Calculated properties

| Formula | Symmetry | Functional | Formation energy [eV per atom] |
|---|---|---|---|
| PdPtCl8 | Imm2 | PET-MAD-S 1.6 (machine-learned potential) | -0.5 |